First-principles data

When CdS (P63mc) is measured, the ionisation energy is 7.21 eV. When hexagonal cadmium sulfide(11-20) surface (6.3 Å film) is calculated with PW91, the ionisation energy is 6.1 eV.